{"formula": "orthorhombic Cu2 Ge1 S2 Se2 Zn1(010) slab", "sg": "Pmn2₁", "xc": "r²SCAN", "surface energy σ [J m-2]": 0.21}
{"formula": "tetragonal Cs2 Sn1 Te5(100) slab", "sg": "I4/mcm", "xc": "r2SCAN+rVV10", "surface energy σ [J m-2]": 0.26}
{"formula": "orthorhombic Al1 Fe14 V1(201) slab", "sg": "Cmmm", "xc": "r²SCAN", "surface energy σ [J m-2]": 2.57}
{"formula": "tetragonal Cu1 O2 Rb3(113) slab", "sg": "P4₁2₁2", "xc": "r²SCAN", "remark": "may be polar", "surface energy σ [J m-2]": 0.38}
{"formula": "hexagonal B4 Sc1 V1(101̄2) slab", "sg": "P6/mmm", "xc": "r²SCAN", "surface energy σ [J m-2]": 2.77}
{"formula": "monoclinic Ge2 Ni1 Pd1(111̄) slab", "sg": "P2₁/m", "case": "NM calculation", "xc": "r²SCAN", "surface energy σ [J m-2]": 1.19}
{"formula": "cubic Ba3 O4 Sr1(210) slab", "sg": "Pm3̄m", "xc": "r²SCAN", "surface energy σ [J m-2]": 0.63}
{"formula": "cubic Al1 Pt1 Y4(211) slab", "sg": "F4̄3m", "xc": "r²SCAN", "surface energy σ [J m-2]": 1.23}